Calculated properties

Y2AlSi2 (C2/m), Zn substituting for Si, 1 in 14 by PET-OMat-S (machine-learned potential) → substitution energy 0.79 eV
tetragonal C1 Hf1 (I4/mmm), N replacing C, under +0.5% of biaxial strain in the (001) plane, 1 in 16 by SevenNet-0 (machine-learned potential) → substitution energy -2.07 eV
orthorhombic Nb1 S8 Ta3 (Pmm2), Se replacing S (site 1 of 4), 1 in 16 by PBE+D3(BJ) → substitution energy 0.51 eV
HfNbAlC (P-3m1), N substituting for C (next to 6 Hf), 1 in 8 by GGA-PBEsol → substitution energy -2.05 eV
Mg2ZnO3 (P2/m), Al substituting for Zn, 1 in 8 by r²SCAN → substitution energy -1.11 eV
Co2ZrSi2 (I4/mmm), Hf substituting for Zr, 1 in 5 by PET-OMat-S (machine-learned potential) → substitution energy 0.24 eV
trigonal Al1 Ga3 N2 P2 (P3m1), O replacing N (next to 3 Al and 1 Ga), 1 in 8 by GGA-PBE (remark: doubtful: it includes the strain energy of another functional's geometry) → substitution energy -1.73 eV
BaSrTi2O6 (R3m), Cl substituting for O (6-fold site), 1 in 18 by GGA-PBEsol → substitution energy 2.97 eV
hexagonal S1 Se3 W2 (P$\bar{6}$m2), I replacing Se (site 3 of 3), 1 in 18 by LDA (remark: doubtful: it includes the strain energy of another functional's geometry) → substitution energy 1.56 eV
trigonal Al3 Cu1 Pt1 (P3m1), Ni replacing Cu, 1 in 6 by r²SCAN (remark: doubtful: it includes the strain energy of another functional's geometry) → substitution energy -1.07 eV
orthorhombic Al1 As3 Ga2 (Imm2), Si replacing Ga, 1 in 10 by GGA-PBE (remark: doubtful: it includes the strain energy of another functional's geometry) → substitution energy 1.59 eV
orthorhombic Mg1 O2 Zn1 (Amm2), B replacing Zn (site 3 of 3), 1 in 6 by PET-OMat-S (machine-learned potential) → substitution energy 1.19 eV